PBEsol (partly with r2SCAN force constants) + T-matrix and Boltzmann transport predicts that the point defect W(C) in 3C-SiC (charge state +4, off-site W (interstitial–vacancy-like), free-carrier scattering neglected, defect concentration 1×10²⁰ cm⁻³) (remark: the same calculation in r2SCAN missed its lab check on dopants that give free carriers; the defect's scattering is probably a little low; may not be converged in the phonon mesh) has a lattice thermal conductivity at 200 K of 111 W/(m K), a lattice thermal conductivity at 400 K of 80.6 W/(m K) and a lattice thermal conductivity at 600 K of 65.5 W/(m K).